Simulation summary

crystal  space group  case  functional  remark  result
α-tetrathiafulvalene (C6H4S4)  -  at 8 GPa  rVV10  -  wavenumber of the lowest-lying optical phonon at the Brillouin zone centre (negative if imaginary) 64.67 cm⁻¹
tetragonal CdCoSe2  P-4m2  -  LDA  not the ground state  wavenumber of the lowest-lying optical phonon at the Brillouin zone centre (negative if imaginary) 49.08 cm⁻¹
tetragonal Sc5Co4Sn  P4/mmm  -  LDA  -  wavenumber of the lowest-lying optical phonon at the Brillouin zone centre (negative if imaginary) 50.85 cm⁻¹
monoclinic GaAl5P4N2  Cm  -  PET-OMAD-S+D3(BJ) (machine-learned potential)  -  wavenumber of the lowest-lying optical phonon at the Brillouin zone centre (negative if imaginary) 84.00 cm⁻¹
trigonal U2N2Te  P-3m1  -  PBEsol  -  wavenumber of the lowest-lying optical phonon at the Brillouin zone centre (negative if imaginary) 101.7 cm⁻¹
monoclinic Ru4PtNi  Pm  -  MACE-MPA-0 (machine-learned potential)  -  wavenumber of the lowest-lying optical phonon at the Brillouin zone centre (negative if imaginary) 91.19 cm⁻¹
monoclinic MgRh6Cu  C2/m  -  PET-OMat-S (machine-learned potential)  -  wavenumber of the lowest-lying optical phonon at the Brillouin zone centre (negative if imaginary) 111.4 cm⁻¹
tetragonal Co8Ag  I4/mmm  -  PBEsol  -  wavenumber of the lowest-lying optical phonon at the Brillouin zone centre (negative if imaginary) -128.0 cm⁻¹
cubic Fe2MnPd  Fm-3m  -  PBEsol  -  wavenumber of the lowest-lying optical phonon at the Brillouin zone centre (negative if imaginary) 211.9 cm⁻¹
tetragonal Mn3Co4Pb  P4/mmm  -  SevenNet-l3i5 (machine-learned potential)  doubtful: it relaxed to a cell whose proportions differ from the given one's by over 8%  wavenumber of the lowest-lying optical phonon at the Brillouin zone centre (negative if imaginary) 92.64 cm⁻¹
tetragonal Ag5Sn2  P4/mmm  -  r2SCAN  doubtful: it relaxed to a cell whose proportions differ from the given one's by over 8%  wavenumber of the lowest-lying optical phonon at the Brillouin zone centre (negative if imaginary) 27.73 cm⁻¹
MgZn4S4Se  Imm2  -  PBEsol  -  wavenumber of the lowest-lying optical phonon at the Brillouin zone centre (negative if imaginary) 48.69 cm⁻¹
tetragonal BeCd4Te5  I-4  -  r2SCAN  -  wavenumber of the lowest-lying optical phonon at the Brillouin zone centre (negative if imaginary) 45.41 cm⁻¹
Ru2RhNiAl4  P4mm  -  HSE06  -  wavenumber of the lowest-lying optical phonon at the Brillouin zone centre (negative if imaginary) 96.72 cm⁻¹
trigonal MgCdHg2Te4  P3m1  -  MACE-MPA-0 (machine-learned potential)  -  wavenumber of the lowest-lying optical phonon at the Brillouin zone centre (negative if imaginary) 13.02 cm⁻¹
tetragonal ScMnNS  P4/mmm  -  PBEsol  -  wavenumber of the lowest-lying optical phonon at the Brillouin zone centre (negative if imaginary) -179.6 cm⁻¹; R at 589 nm 32.87 %; refractive index at 589 nm 2.351; extinction coefficient at 589 nm 1.667; refractive index at 193 nm 1.842; extinction coefficient at 193 nm 1.745